crystal  space group  method  largest single-site spin moment (m_max) [μB]
C4H24Cl2N8NiO8S4  No. 2  LDA  1.464